When tetragonal AgBaFTe (#129) is calculated with r2SCAN+rVV10, the average net Bader charge per Ag atom is 0.12 e, the average net Bader charge per Ba atom is 1.57 e, the average net Bader charge per Te atom is -0.83 e and the average net Bader charge per F atom is -0.86 e. When Hf3VTe8 (R-3m) is calculated with r2SCAN+rVV10, the average net Bader charge per Hf atom is 1.78 e, the average net Bader charge per V atom is 1.17 e and the average net Bader charge per Te atom is -0.82 e. When hexagonal BaCu2Sn (#194) is calculated with r²SCAN, the average net Bader charge per Ba atom is 1.21 e, the average net Bader charge per Cu atom is -0.35 e and the average net Bader charge per Sn atom is -0.52 e. We ran r²SCAN on tetragonal Ca5Pt2Sb (#140) and found that its average net Bader charge per Ca atom is 1.32 e, its average net Bader charge per Pt atom is -2.15 e and its average net Bader charge per Sb atom is -2.28 e.